DFT results

Calculations on the band of the umbrella of CH3 bonded to N (one mode per cell) at the reacting site after the step O-HfCl3* + MeNH2 → O-HfCl2(NHMe)* + HCl (earlier: HfCl4 binds at O-H and loses Cl as HCl) on hydroxylated α-cristobalite SiO2(101) (single silanols, 4.9 OH/nm²) (1.6 nm² surface cell) with rev-vdW-DF2 (remark: such values missed their lab check in r2SCAN+rVV10; the product may have lower forms) yield a band position (harmonic approximation) of 1406 cm^-1.